DFT results

Within r2SCAN+D3(BJ), Al6As4PSb (Cm) is found to have a computed width of the largest electronic gap close to E_F of 1.277 eV and a computed E_gap (HOMO-LUMO) of 1.277 eV.

Within GGA-PBE, GaAlN2 (C222) (under -0.5% of biaxial strain in the (110) plane ({100} on the underlying cubic axes)) is found to have a length of lattice vector a of 4.458 Å, a b-axis length of 4.503 Å and a unit-cell parameter c of 4.440 Å.

A neutral Ca vacancy defect in CaCuP (P6₃/mmc) (24-atom cell) was studied in GGA-PBEsol, where its electronic density of states near the Fermi level (within about 0.4 eV) equals 0.221 states/eV per atom.

The (001) surface of TiAl (C2/m) (13.0 Å film) was studied in LDA, where its computed energy gap equals 0.00 eV. Experiment gives bulk TiAl (phase not stated) a band gap of 0 eV (metallic, no gap).